Simulation summary

| Compound | System | Theory | Remark | log10 of the relative uptake rate on W(110) versus Si3N4 at 150 °C | log10 of the relative uptake rate on W(110) versus Si3N4 at 250 °C | log10 of the relative uptake rate on W(110) versus Si3N4 at 350 °C |
|---|---|---|---|---|---|---|
| bare W(110) versus amorphous Si3N4 with 4.3 NH2 and 4.3 NH per nm² | initial uptake of tetrakis(dimethylamido)hafnium after the inhibitor acetic acid (100 Pa; a layer with a one-molecule gap in each cell wherever it stays), precursor at 10 Pa | transition-state theory on r²SCAN+rVV10 (no better than guessing on published processes) | this method missed its lab check on sticking probabilities; first steps on ideal surfaces, not a film's selectivity; one patch of a glass that a learned potential made; the slab has a lower form; this approach missed its lab check on selectivity; uptake on Si3N4 may be too low; uptake on W(110) is rough | -19.5 | -16.2 | -13.9 |